RPBE-D3//r2SCAN+rVV10 gives Ta(NtBu)(NEt2)3 adsorbed on fluorinated wurtzite ZnO(10-10), with 11.9 F per nm² (adsorbed without dissociation, 0.50/nm²) (remark: not checked against measurements; the surface is metastable, as it has a lower form; a bond of the surface opens) an adsorption energy, defined as E(adsorbate/surface) − E(surface) − E(free adsorbate) of -2.07 eV.

r2SCAN-D4//ωB97X-D3(BJ) predicts that the gas-phase dissociative electron attachment e⁻ + W(vinyl)Cl5 → W(vinyl)Cl4 + Cl⁻ (remark: not checked against measurements) has a thermodynamic energy threshold E_thr at 0 K of -1.40 eV.